Calculated properties

Q: What does rSCAN give for hexagonal calcium hydride?
A: The calculated direct band gap is 2.852 eV.